{"compound": "low-cristobalite SiO2(101) (single-silanol coverage: 4.9 nm⁻²)", "system": "band of the bend of OH bonded to Al and Si (one mode per cell) at the reacting site before the step Al-O-H* + HfCl4 → Al-O-HfCl3* + HCl (earlier: AlMe3 monomer binds at O-H and loses Me as CH4, then H2O replaces the grafted group's Me with OH, releasing CH4 (twice)), cell area 1.6 nm²", "method": "DFT (PBEsol)", "remark": "such values missed their lab check in r2SCAN+rVV10", "ω_harm [cm⁻¹]": 1165}